KBaTi2O6 (Fm-3m)
functional: GAM
remark: doubtful
arithmetic mean of the Voigt and Reuss shear moduli: 87.90 GPa
Hill Young's modulus EH: 219.5 GPa
elastic stiffness constant C11: 257.7 GPa
elastic stiffness constant C12: 89.17 GPa
elastic stiffness constant C44: 90.41 GPa
Hill-averaged Poisson ratio: 0.248

BaCaNi2Ru2Ge4 (C222)
functional: MACE-MPA-0 (machine-learned potential)
atomic volume: 19.2 Å^3/atom